{"compound": "KCrS2", "space_group": "R3m", "system": "neutral K interstitial, 28-atom cell", "method": "r²SCAN", "computed widest gap near the Fermi level [eV]": 1.689, "computed gap between filled and empty levels [eV]": 0.000}
{"compound": "ordered Sc0.25Al0.75N", "space_group": "No. 215", "method": "r²SCAN", "shear modulus (Hill average) [GPa]": 88.85, "Young's modulus (Hill average) [GPa]": 230.6, "energy of mixing from AlN and ScN in the F-43m structure [meV/atom]": 88.82, "Poisson's ratio (Hill average)": 0.298, "longitudinal speed of sound in a polycrystal [km/s]": 9.645, "transverse speed of sound in a polycrystal [km/s]": 5.175}